DFT results

We ran rVV10 on AlBN2 (P-6m2, hexagonal) and found that its average volume per atom is 13 Å³/atom.